{"formula": "bond scission of adsorbed RuCl2(CO)3 that gives RuCl(CO)3* and Cl* on ruthenium (0001)", "xc": "harmonic transition-state theory on rev-vdW-DF2", "remark": "this method missed its lab check on barriers; it probably has a faster way to split; further bonds break past the saddle", "log10 of the forward rate constant in s⁻¹ (200 °C)": 12.0, "log10 of the forward rate constant in s⁻¹ (300 °C)": 12.1, "log10 of the forward rate constant in s⁻¹ (400 °C)": 12.1, "log10 of the backward rate constant in s⁻¹ (300 °C, per site at unit coverages)": 5.7, "log10 of the reaction probability per collision from the gas (300 °C)": 0.0}
{"formula": "AlH(CH3)2I(a) → Al(CH3)2I(a) + H(a) on the Al-terminated (001) face of θ-CuAl2", "xc": "harmonic transition-state theory on rev-vdW-DF2", "remark": "this method missed its lab check on barriers", "log10 of the forward rate constant in s⁻¹ (200 °C)": 8.7, "log10 of the forward rate constant in s⁻¹ (300 °C)": 9.3, "log10 of the forward rate constant in s⁻¹ (400 °C)": 9.8, "log10 of the backward rate constant in s⁻¹ (300 °C, per site at unit coverages)": 10.5}